Compound  Case  Method  Remark  Static sublimation energy (no vibrations) [kJ/mol]  Sublimation enthalpy at 298 K [kJ/mol]  D4 dispersion part of the static sublimation energy [kJ/mol]
sublimation In2(C4H7O3)2(Me)4(s) → In2(C4H7O3)2(Me)4(g) (C4H7O3 has SMILES COC(=O)C(C)[O-])  molecular crystal, space group P1, 1 formula unit per primitive cell  r2SCAN-D4//rev-vdW-DF2  the same calculation in rev-vdW-DF2 missed its lab check on differences between like compounds  115.0  110.4  70.6